Simulation summary

We ran LAK ΔSCF on r2SCAN geometries on an O atom (neighbours Ga at 1.90 Å (which has 5 O), In at 2.09 Å (6 O), In at 2.10 Å (5 O); 2.55 Å from the defect) at an O vacancy (charge +2; the missing O was bonded to 2 In and 1 Zn; nearest metals Zn at 2.1 Å, In at 2.2 Å, In at 2.4 Å, Ga at 3.1 Å and Ga at 3.4 Å) in InGaZnO4 in the amorphous state (remark: not checked against measurements; a learned potential made the glass; without the cell's charged background, about 0.2 eV higher per unit of positive charge) and found that its O 1s core-level shift (CLS) from the mean O binding energy in the pristine film is -0.07 eV.